Task: estimate the r2SCAN+rVV10 result for the Pt(111)/w-Al₀.₆₇Sc₀.₃₃N(0001)/Pt(111) capacitor in short circuit (8 cation planes thick, ordered alloy with zigzag chains of the rarer cation, fcc Pt strained to fit the film, abrupt single-domain model, polarized from bottom to top, with one added H atom in the layer of cation plane 6 from the bottom, one per 55 Å², neutral cell, planes counted from the interface that the polarization points away from) (remark: not checked against measurements).
Answer: PDOS of cation plane 1 at the Fermi level 0.020 per eV per cation, PDOS of cation plane 2 at the Fermi level 0.0029 per eV per cation, PDOS of cation plane 3 at the Fermi level 0.00034 per eV per cation, PDOS of cation plane 4 at the Fermi level 8.2e-05 per eV per cation, PDOS of cation plane 5 at the Fermi level 0.00013 per eV per cation and PDOS of cation plane 6 at the Fermi level 0.00046 per eV per cation